| Formula | Symmetry | Method | Remark | me* [m_0] |
|---|---|---|---|---|
| Mg5O2Te3 | I-4m2, #119 | HISS | - | 0.24 |
| K4Li4TeSe3 | Pm, #6 | r²SCAN | - | 0.29 |
| YAgTeSe | Cmm2, #35 | PBEsol | - | 0.40 |
| CsF3 | R-3m | TASK | doubtful | 1.59 |
| Cd2MnI6 | P-31m, #162 | LDA | doubtful | 1.20 |
| Cs2AgAs | Cmcm, #63 | r²SCAN | doubtful | 0.41 |
| In6AlSb7 | R3m, #160 | r²SCAN | doubtful: the gap is so narrow that the bands may be inverted | 0.02 |
| ZrSi2C3 | Imm2 | LDA | - | 0.33 |
| Mg3CdHg2Te6 | C2/m, #12 | PBEsol | - | 0.13 |
| InGaAlAs3 | Cm, #8 | vdW-DF-cx | - | 0.04 |
| Cs2Sb2STe3 | P1, #1 | AM05 | - | 0.95 |
| CsRb3Tl2Ag2Te4 | Pm, #6 | r²SCAN | - | 0.42 |
| InGa4P3As2 | I-4m2, #119 | LDA | - | 0.06 |
| Y3In3Bi2O14 | C2, #5 | AK13 | - | 0.45 |
| MgCdZn2Te4 | I-42m, #121 | r²SCAN | - | 0.13 |
| K2CdThTeS3 | Pm | PBEsol | doubtful | 0.65 |
| CaLaAgSe3 | P21/m | PBEsol | - | 0.44 |
| GaAsO4 | I41/amd, #141 | r²SCAN+D4 | - | 0.24 |
| Ba2Mg2Se3S | Pmm2, #25 | r²SCAN | - | 0.48 |
| MgZn4Se3Te2 | R3m | r²SCAN+rVV10 | - | 0.14 |
| Ca3BBiO3 | P63/mmc, #194 | LDA | - | 0.68 |
| K3NbSe4 | I-43m, #217 | r²SCAN | - | 1.00 |
| RbNaOsO4 | I-4 | optPBE-vdW | - | 3.11 |
| ZrS2Br2 | C2/m, #12 | LDA | doubtful | 2.39 |